Calculations on AgCoAs₄ in P2₁/c with PET-OMat-S (machine-learned potential) yield a lowest zone-center optical phonon frequency (negative if imaginary) of 78.97 cm⁻¹. With GGA-PBE, we obtain for Cu₂Ru₄Ta₃Ti₃ in P3̄m1 a lowest zone-center optical phonon frequency (negative if imaginary) of 49.61 cm⁻¹.